First-principles data

| formula | space group | theory | theoretical band-gap energy [eV] |
|---|---|---|---|
| Ca$_{2}$HfZrO$_{6}$ | P2$_{1}$/c, monoclinic | DFT (r2SCAN) | 4.78 |
| BaPtAuSb$_{2}$ | P2$_{1}$/m, monoclinic | r²SCAN+rVV10 | 0.00 |
| LiCr$_{4}$N$_{5}$ | I4/m, tetragonal | DFT (r2SCAN) | 0.00 |
| PbCu15ZnGa8Al7Te32 | P-4 | HSEsol | 0.93 |
| Cu$_{3}$PSe$_{2}$S$_{2}$ | C2, monoclinic | DD-RSH-CAM with spin-orbit coupling | 1.69 |
| La$_{3}$ZnAlSeS$_{6}$ | P2$_{1}$, monoclinic | hybrid DFT (HSE06) | 3.13 |
| anglesite (PbSO$_{4}$) | Pnma, orthorhombic | DD-r²SCANH with spin-orbit coupling | 6.40 |
| TiNiSb | F-43m | DFT (r2SCAN) | 0.00 |